Calculated properties

Within r2SCAN with HSE06's shift, a-Si₃₄N₂₉C₂₈H₉ (ρ = 2.686 g/cm³) (remark: a learned potential made the glass; this method failed a lab check: refractive index) is found to have a refractive index (633 nm) of 2.498.
Within r2SCAN with HSE06's shift, a-Sn₁₃Te₈₂Se₅ (remark: a learned potential made the glass) is found to have a refractive index (1550 nm) of 5.071.
Within DFT-r2SCAN, amorphous 71HfO₂–29Ta₂O₅ (mol%) (remark: a learned potential made the glass) is found to have a static dielectric constant ε_0 of 18.6.
a-Ge₃₁As₂₇Te₂₈.₁Se₁₃.₉ was studied in DFT-HSE06 (remark: a learned potential made the glass), where its calculated E_g excluding tail states equals 1.47 eV.
Within DFT-r2SCAN, a-Si₀.₇B₀.₂₃Ca₀.₀₇O₁.₃₄₃N₀.₃₁₅ (remark: a learned potential made the glass) is found to have a static dielectric constant ε_0 of 5.40.
Within r2SCAN+rVV10, amorphous Al82La18 oxide (remark: a learned potential made the glass) is found to have a density (d) of 3.957 g/cc, an elastic modulus of 124 GPa, an average cation coordination number of 5.04, an average bond length d_avg of 1.996 Å and a ΔE_form of -3.33 eV atom⁻¹.
a-Fe₆₈P₁₆Co₁₀B₆ was studied in DFT-r2SCAN (remark: a learned potential made the glass), where its density (d) equals 7.212 g/cc, its average coordination number Z equals 12.1, its average bond length d_avg equals 2.523 Å and its ΔE_form equals -0.0864 eV atom⁻¹.
amorphous Fe56Co16Si16B12 was studied in DFT-r2SCAN (remark: a learned potential made the glass), where its density (d) equals 7.084 g/cc, its average coordination number Z equals 12.1, its average bond length d_avg equals 2.489 Å and its ΔE_form equals -0.0675 eV atom⁻¹.